Calculated properties

## O vacancy with 2 N in place of 2 O beside it near the interface of monoclinic HfO2(001) on amorphous SiO2, within monoclinic HfO₂, 0.2 Å away from interface no. 1
r²SCAN results
remark: one site in one model; a metastable level in HSE06; involves a charge at which two N have bonded as N2 or its anion; the defect moves or rebonds away from this site; a nearby site is lower; a lower state of another sort isn't counted; includes a wider rearrangement of the stack; the same calculation in HSE06 missed its lab check
thermodynamic transition level ε(+5/+4) referenced to the valence band maximum of monoclinic HfO₂: 1.71 eV